DFT results

Task: estimate the transition-state theory on rev-vdW-DF2//r2SCAN+rVV10 result for MoOF4 adsorbed on a full inhibitor layer of acetylacetone (enol) (bound by Hacac + NH2* → C5H7O2* + NH3; 3.4 per nm²) on amorphous Si3N4 film surface with NH2 and NH site densities of 4.3 and 4.3 nm⁻², respectively (1.16 nm² cell, gas at 10 Pa) (remark: not checked against measurements; one patch of a glass that a learned potential made; the slab has a lower form; with estimated vibrations).
Answer: base-10 logarithm of the equilibrium fractional coverage of the intact adsorbate at 400 °C, without reactions -4.1

Q: What does rev-vdW-DF2 give for HfCp adsorbed on Hf/N-terminated HfN(100) (remark: the program warned about an electronic state)?
A: The closest Hf(ads)–N(surf) contact is 2.12 Å, the d_min(Hf_ads-Hf_surf) is 3.14 Å, the longest Hf-C bond length in the adsorbate is 2.54 Å and the d(C–C) in the adsorbate is 1.42 Å.

Task: estimate the DD-RSH-CAM result for Cd on the Ga site (Cd(Ga)) in GaAs.
Answer: nearest-neighbour Cd–As distance, charge state 0 2.55 Å, off-centre displacement of the Cd atom at charge 0 0.02 Å, nearest-neighbour Cd–As distance, charge state -1 2.54 Å and off-centre displacement of the Cd atom at charge -1 0.03 Å

Task: estimate the transition-state theory on r2SCAN+rVV10 result for the reaction Ga-O + H2O → Ga-OH + H-O of one molecule with one Ga-O bond in glassy Ga2O3 (at one 1.84 Å bond picked as typical, with the attacked Ga bonded to 5 O, and the leaving O to 3 Ga at angles of 99° and 129° to the bond) (remark: not checked against measurements; a learned potential made the glass; other bonds change too; may be several orders of magnitude too high; the search is unsure in glasses with a metal; the attacked bond doesn't fully break; no tunnelling or back reaction).
Answer: common logarithm of the rate per bond in s⁻¹ at sorption equilibrium with 1 bar of gas at 25 °C -16.6

Q: What does RPBE//rev-vdW-DF2 give for SiSiSi* → Si2* + Si* on Mo(110) (remark: not checked against measurements)?
A: The reaction energy at infinite separation of the adsorbed species is -0.16 eV.

Task: estimate the DFT-r2SCAN result for an O atom (bonded to 4 Zn; 3.46 Å from the defect) at an O vacancy (charge +2; the missing O was bonded to 1 In and 3 Zn; nearest metals Zn at 1.7 Å, In at 2.0 Å, Zn at 2.6 Å, Zn at 3.1 Å and Zn at 3.2 Å) in amorphous In-Zn oxide (In:Zn = 1:3) (remark: such values missed their lab check; a learned potential made the glass).
Answer: ¹⁷O C_Q 1.53 MHz and EFG asymmetry parameter η 0.88

Q: What does CCSD(T) with measured sublimation enthalpies give for the reaction of Rh(CH2CHCH2)(CO)2(g) with 1/4 H2O(g) to give Rh(s), 11/12 CH3CHCH2(g) and 9/4 CO(g)?
A: The ΔH(298 K) of reaction is 0.26 eV.

Task: estimate the HSE06//r2SCAN+rVV10 result for the removal of one surface atom as MoF6(g) on single layer of MoS2 in which 5.7 S per nm² have been exchanged for F (1.40 nm² cell) (remark: not checked against measurements; a rebuilt layer, which a real surface needn't reach; an upper bound).
Answer: energy of removal at the most favourable site found, using surface ligands where any are needed 13.34 eV